At the PBEsol level, Ca2MgF6 (Immm) shows a me* of 0.54 m_e.
At the PBEsol level, ordered PbHf0.5Ti0.5O3 (Amm2) (remark: doubtful) shows a me* of 0.78 m_e.